First-principles data

formula	space group	case	method	remark	calculated band gap [eV]
HfTiGe	P6̄2m	-	PBEsol+DMFT	-	0.00
Ba₄Ag₂O(010) surface	P2₁/m	slab thickness = 11.7 Å	hybrid DFT (HSE06)	-	0.00
BaZrP₂	R3̄m	-	hybrid DFT (HSE06)	-	0.00
SrMnSb2	P4/nmm	(100) surface, 4.4 Å film	hybrid DFT (HSE06)	not the ground state	0.00
BaO₆Br₂(110) surface	C2/c	slab thickness = 12.3 Å	HSEsol	-	5.78
NaCuF₃(001) surface	Pnma	slab thickness = 10.7 Å	hybrid DFT (HSE06)	doubtful: the cells may differ in a second way, such as a distortion that only some of them made, so their differences needn't come from the stated change	3.99
MgZr₂Rh	P4mm	-	WC	-	0.00
TiTaWAl(110) surface	P4mm	slab thickness = 9.2 Å	hybrid DFT (HSE06)	-	0.00
Zr₄NbC₄	I4/m	-	hybrid DFT (HSE06)	-	0.00
Ti₆Ni₇(101̄1) surface	R3̄m	slab thickness = 12.1 Å	r2SCAN+rVV10	-	0.00
BeZnSeTe	P3m1	-	hybrid DFT (HSE06)	-	2.40
Ni₇As₂Te(100) surface	I4/mmm	slab thickness = 7.6 Å	hybrid DFT (HSE06)	-	0.00
BaCuTeO₆(112̄0) surface	P312	slab thickness = 10.3 Å	SG4	doubtful: the gap is so narrow that the bands may be crossed or inverted	0.02
Mg₄HfZrTi₂O₁₂	R3	-	hybrid DFT (HSE06)	-	5.12
FrAuSe(100) surface	Cmcm	slab thickness = 14.6 Å	sX-LDA	-	1.92
V₂NAs(112̄0) surface	P6₃/mmc	slab thickness = 6.1 Å	hybrid DFT (HSE06)	-	0.00